DFT results

LDA on r2SCAN+rVV10 geometries gives a slab model of the orthorhombic Pca21 Hf₀.₅Zr₀.₅O₂ (010) surface (free-standing, 6 cation layers) (P ∥ c, alternating Hf/Zr planes, 1 H₂O(ads)/27 Å² on each face) (remark: not checked against measurements) an excess energy over the bulk monoclinic (P21/c) polymorph and free H₂O molecules at 0 K of 231.5 meV per cation and a total energy of the corresponding bulk phase relative to the bulk m-phase (P21/c) of 43.3 meV per cation.

PBEsol on r2SCAN+rVV10 geometries predicts that a free-standing HfO₂ slab (parent phase: monoclinic P21/c, orientation: (1̄11), cation layers: 8) (surface loading of 4 H₂O for every 44 Å² of each face) (remark: not checked against measurements) has an excess energy over the bulk monoclinic (P21/c) polymorph and free H₂O molecules at 0 K of -89.2 meV per cation.